| formula | theory | remark | result |
|---|---|---|---|
| P21/c LaVO4(001) on F-43m YPtSb(110) | r2SCAN+rVV10 with HSE06 band edges | - | ΔE_v (film relative to the substrate) -4.61 eV; ΔE_c (film relative to the substrate) -0.13 eV |
| platinum dioxide (010)/aluminum antimonide (110) interface | r2SCAN+rVV10 with HSE06 band edges | - | ΔE_v (film relative to the substrate) -0.73 eV; ΔE_c (film relative to the substrate) -0.17 eV |
| Fd-3m ZnAl2S4(100) on P21 HfZrO4(001) [ferroelectric hafnia (100)] | r2SCAN+rVV10 with HSE06 band edges | - | ΔE_v (film relative to the substrate) 1.49 eV; ΔE_c (film relative to the substrate) -0.81 eV |
| SrAgP (0001)/xenon (111) interface | r2SCAN+rVV10 with HSE06 band edges | - | ΔE_v (film relative to the substrate) 6.95 eV |
| magnesium germanium arsenide (100)/NbBO4 (100) interface | r2SCAN+rVV10 with HSE06 band edges | - | ΔE_v (film relative to the substrate) 3.13 eV; ΔE_c (film relative to the substrate) 0.34 eV |
| I-42d CdSiAs2(110) on I-42d MgSiAs2(110) | HSE06 hybrid DFT | not checked against measurements | ΔE_v (film relative to the substrate) 0.36 eV; ΔE_c (film relative to the substrate) 0.08 eV |
| potassium bromide (100)/zirconium silicate (110) interface | r2SCAN+rVV10 with HSE06 band edges | - | ΔE_v (film relative to the substrate) 1.58 eV; ΔE_c (film relative to the substrate) 0.61 eV |
| copper indium sulfide (103)/Y2MoO6 (110) interface | r2SCAN+rVV10 with HSE06 band edges | - | ΔE_v (film relative to the substrate) 2.09 eV; ΔE_c (film relative to the substrate) -0.05 eV |
| gallium antimonide (111)A/Mg4Nb2O9 (0001) interface | r2SCAN+rVV10 with HSE06 band edges | - | ΔE_v (film relative to the substrate) 4.13 eV; ΔE_c (film relative to the substrate) -0.50 eV |
| copper indium diselenide (110)/cadmium tin phosphide (110) interface | r2SCAN+rVV10 with HSE06 band edges | not checked against measurements | ΔE_v (film relative to the substrate) 0.10 eV; ΔE_c (film relative to the substrate) -0.36 eV |
| I-42d MgGeP2(101) on I-42d AgGaS2(101), fit 3 | r2SCAN+rVV10 | this method missed its lab check | ΔE_v (film relative to the substrate) -0.25 eV; ΔE_c (film relative to the substrate) -0.15 eV |
| lanthanum oxyorthosilicate (010)/monoclinic hafnium oxide (11-1) interface | r2SCAN+rVV10 with HSE06 band edges | - | ΔE_v (film relative to the substrate) -0.16 eV; ΔE_c (film relative to the substrate) 0.41 eV |